DFT results

compound	symmetry	theory	result
monoclinic Ca4Pt2Zn3	C2/m	r2SCAN	C46 -7.6 GPa
CsCl-type PbS	-	r2SCAN	C11 131 GPa; C12 27.6 GPa; C44 6.5 GPa
triclinic Co(AsF6)2	P-1	HSE06	calculated energy gap 5.24 eV
trigonal Ni2GaAl2	P-3m1	r2SCAN	lightness (L*) 73; CIELAB a* (+ red, − green) 3; CIELAB b* 5; CIELAB chroma 6
monoclinic NaGe	C2/c	r2SCAN	formation enthalpy -0.21 eV per atom
cubic Tm4Os7Ge6	Im-3m	r2SCAN	D(E_F) 0.87 per eV per atom
hexagonal Nb2VFe3	P6_3/mmc	r2SCAN	⟨q_Bader⟩(Nb) 0.69 e; ⟨q_Bader⟩(V) 0.45 e; ⟨q_Bader⟩(Fe) -0.61 e
rhombohedral Cs2K3CuSb2	R-3m	r²SCAN+rVV10	energy separation between the two highest valence bands 0.00 eV